Simulation summary

HSE06 hybrid DFT run on interstitial oxygen in amorphous indium gallium oxide (In:Ga = 2:1), site forming a peroxide in charge state 0, one O bonded to Ga (1.90 Å) and In (2.28 Å), the other to Ga (1.89 Å) and In (2.48 Å) (remark: a learned potential made the glass; not checked against measurements, and a related check on crystals missed; a single hole may be bound too weakly; one site in one model; a lower form of another sort isn't counted) finished: (-/0) defect level below the bottom of the conduction band = 0.24 eV, (2-/-) defect level below the bottom of the conduction band = 1.07 eV, (-/0) defect level above the top of the valence band = 2.14 eV, (2-/-) defect level above the top of the valence band = 1.32 eV